DFT results

Within LAK on r2SCAN geometries, an In atom (bonded to 6 O; 3.07 Å from the defect) at an O vacancy with one H 4.4 Å away (charge -1; as H on metal; the missing O was bonded to 2 In and 2 Zn; the metals nearest to the vacant site are In at 1.8 Å, In at 2.0 Å, Zn at 2.2 Å, Zn at 3.2 Å and In at 3.5 Å) in amorphous In-Zn-O with In:Zn = 2:1 (remark: such values missed their lab check, which had only other elements; a learned potential made the glass; the structure isn't a minimum in HSE06; it may ionize in a larger cell; metals trap two of the electrons, and in HSE06 such forms are almost never as stable as charge +1) is found to have a C_Q (e²qQ/h) of ¹¹⁵In of 110 MHz.
Within HSE06 on r2SCAN geometries, an In atom (bonded to 5 O; to 6 O without the defect; 2.64 Å from the defect) at an O vacancy (charge +2; the missing O was bonded to 3 In and 1 Zn; nearest metals Zn at 2.1 Å, In at 2.5 Å, In at 2.6 Å, In at 2.8 Å and Zn at 3.1 Å) in amorphous multicomponent oxide with In, Ga and Zn cations in a mole ratio of 5:1:3 (remark: such values missed their lab check, which had only other elements; a learned potential made the glass; includes a lasting rearrangement of the glass) is found to have a C_Q (e²qQ/h) of ¹¹⁵In of -266 MHz.
Within HSE06 on r2SCAN geometries, an In atom (bonded to 6 O; 3.78 Å from the defect) at an O vacancy (charge +2; the missing O was bonded to 3 In; nearest metals In at 2.1 Å, In at 2.1 Å, In at 2.7 Å, Zn at 3.0 Å and In at 3.8 Å) in amorphous In-Zn oxide (In:Zn = 5:1) (remark: such values missed their lab check, which had only other elements; a learned potential made the glass) is found to have a C_Q (e²qQ/h) of ¹¹⁵In of 155 MHz.
An In atom (bonded to 6 O; to 7 O without the defect; 2.69 Å from the defect) at an O vacancy (charge +2; the missing O was bonded to 2 In and 1 Ga; nearest metals In at 2.0 Å, Ga at 2.1 Å, Ga at 2.5 Å, In at 2.7 Å and Ga at 3.3 Å) in InGaZnO₄ (amorphous, quench rate = 3 K/ps) was studied in DFT (r2SCAN) (remark: such values missed their lab check, which had only other elements; a learned potential made the glass), where its C_Q (e²qQ/h) of ¹¹⁵In equals -201 MHz and its EFG asymmetry parameter η equals 0.45.
Within DFT (r2SCAN), an In atom (bonded to 5 O; 3.91 Å from the defect) at interstitial H (charge -1; as H on metal; nearest metals In at 2.0 Å, In at 2.1 Å, In at 2.4 Å, In at 2.8 Å and In at 3.3 Å) in amorphous In₂O₃ (remark: such values missed their lab check, which had only other elements; a learned potential made the glass; usually not the lowest form at this charge) is found to have a C_Q (e²qQ/h) of ¹¹⁵In of -307 MHz and an EFG asymmetry parameter η of 0.38.
Within DFT (r2SCAN), an In atom (bonded to 6 O; 3.66 Å from the defect) at an O vacancy holding one H (charge +1; as H on metal; the missing O was bonded to 2 In, 1 Ga and 1 Zn; nearest metals Ga at 1.8 Å, Zn at 2.1 Å, In at 2.2 Å, In at 2.5 Å and In at 3.4 Å) in amorphous In-Ga-Zn oxide (In:Ga:Zn = 3:2:1) (remark: such values missed their lab check, which had only other elements; a learned potential made the glass) is found to have a C_Q (e²qQ/h) of ¹¹⁵In of 261 MHz and an EFG asymmetry parameter η of 0.57.
An In atom (bonded to 6 O at 2.16 to 2.29 Å) in amorphous multicomponent oxide with In, Ga and Zn cations in a mole ratio of 2:3:1 (melt-quench model no. 5, without defects) was studied in DFT (r2SCAN) (remark: such values missed their lab check, which had only other elements; a learned potential made the glass), where its C_Q (e²qQ/h) of ¹¹⁵In equals 117 MHz and its EFG asymmetry parameter η equals 0.14.
An In atom (bonded to 5 O; 3.05 Å from the defect) at an O vacancy holding one H (charge +1; as H on metal; the missing O was bonded to 2 In and 1 Ga; nearest metals Ga at 1.9 Å, In at 2.1 Å, In at 2.4 Å, Ga at 3.0 Å and In at 3.1 Å) in amorphous In-Ga-O with In:Ga = 2:1 was studied in DFT (r2SCAN) (remark: such values missed their lab check, which had only other elements; a learned potential made the glass), where its C_Q (e²qQ/h) of ¹¹⁵In equals -178 MHz and its EFG asymmetry parameter η equals 0.41.
An In atom (bonded to 6 O at 2.10 to 2.58 Å) in amorphous In-Ga-Zn oxide (In:Ga:Zn = 2:1:2) (defect-free, quenched sample 6) was studied in DFT (r2SCAN) (remark: such values missed their lab check, which had only other elements; a learned potential made the glass), where its C_Q (e²qQ/h) of ¹¹⁵In equals 159 MHz and its EFG asymmetry parameter η equals 0.56.
An In atom (bonded to 4 O; 2.76 Å from the defect) at interstitial H (charge -1; as H on metal; nearest metals In at 1.8 Å, Zn at 2.4 Å, Zn at 2.5 Å, In at 2.8 Å and Zn at 3.0 Å) in amorphous multicomponent oxide with In, Ga and Zn cations in a mole ratio of 2:1:3 was studied in LAK on r2SCAN geometries (remark: such values missed their lab check, which had only other elements; a learned potential made the glass; usually not the lowest form at this charge), where its C_Q (e²qQ/h) of ¹¹⁵In equals 276 MHz.
An In atom (bonded to 6 O; 2.66 Å from the defect) at an O vacancy holding one H (charge -1; as H on metal; the missing O was bonded to 4 In; nearest metals In at 1.6 Å, In at 2.0 Å, In at 2.3 Å, In at 2.7 Å and In at 3.8 Å) in amorphous In-Ga-Zn oxide (In:Ga:Zn = 4:1:1) was studied in HSE06 on r2SCAN geometries (remark: such values missed their lab check, which had only other elements; a learned potential made the glass; it may ionize in a larger cell; metals trap two of the electrons, and in HSE06 such forms are almost never as stable as charge +1), where its C_Q (e²qQ/h) of ¹¹⁵In equals -180 MHz.
An In atom (with a share of the trapped electrons; neighbours O at 2.05, 2.23, 2.31 and 2.41 Å; nearest metal In at 2.70 Å; 3.71 Å from the defect) at interstitial H (charge -1; as a hydroxyl; nearest metals Ga at 2.3 Å, Ga at 2.6 Å, In at 2.6 Å, In at 2.9 Å and Ga at 3.1 Å) in amorphous In-Ga oxide (In:Ga = 1:1) was studied in LAK on r2SCAN geometries (remark: such values missed their lab check, which had only other elements; a learned potential made the glass; metals trap two of the electrons, and in HSE06 such forms are almost never as stable as charge +1; includes a lasting rearrangement of the glass), where its C_Q (e²qQ/h) of ¹¹⁵In equals -458 MHz and its EFG asymmetry parameter η equals 0.40.
An In atom (with a share of the trapped electrons; neighbours O at 2.03, 2.15, 2.21, 2.34 and 2.48 Å; nearest metal In at 2.91 Å; 2.78 Å from the defect) at interstitial H (charge -1; as a hydroxyl; nearest metals In at 2.4 Å, In at 2.6 Å, In at 2.8 Å, In at 2.8 Å and In at 3.5 Å) in amorphous In-Ga-O with In:Ga = 3:1 was studied in LAK on r2SCAN geometries (remark: such values missed their lab check, which had only other elements; a learned potential made the glass; it may ionize in a larger cell; metals trap two of the electrons, and in HSE06 such forms are almost never as stable as charge +1; includes a lasting rearrangement of the glass), where its C_Q (e²qQ/h) of ¹¹⁵In equals -191 MHz and its EFG asymmetry parameter η equals 0.02.
An In atom (bonded to 5 O at 2.06 to 2.26 Å) in amorphous multicomponent oxide with In, Ga and Zn cations in a mole ratio of 3:1:1 (melt-quench model no. 7, without defects) was studied in HSE06 on r2SCAN geometries (remark: such values missed their lab check, which had only other elements; a learned potential made the glass; the sign means little, as η is near 1), where its C_Q (e²qQ/h) of ¹¹⁵In equals -128 MHz.
Within HSE06 on r2SCAN geometries, an In atom (bonded to 6 O; 4.00 Å from the defect) at an O vacancy holding one H (charge -1; as H on metal; the missing O was bonded to 1 In and 2 Ga; nearest metals Ga at 1.7 Å, Ga at 1.9 Å, In at 2.2 Å, In at 3.2 Å and Ga at 3.5 Å) in amorphous In-Ga-O with In:Ga = 1:2 (remark: such values missed their lab check, which had only other elements; a learned potential made the glass; the structure isn't a minimum in HSE06; metals trap two of the electrons, and in HSE06 such forms are almost never as stable as charge +1) is found to have a C_Q (e²qQ/h) of ¹¹⁵In of 127 MHz.
Within DFT (r2SCAN), an In atom (bonded to 5 O; 3.97 Å from the defect) at interstitial H (charge -1; as H on metal; nearest metals Zn at 1.7 Å, Zn at 1.8 Å, Zn at 2.8 Å, Zn at 3.1 Å and In at 3.5 Å) in amorphous In-Zn-O with In:Zn = 1:1 (remark: such values missed their lab check, which had only other elements; a learned potential made the glass; usually not the lowest form at this charge) is found to have a C_Q (e²qQ/h) of ¹¹⁵In of 288 MHz and an EFG asymmetry parameter η of 0.01.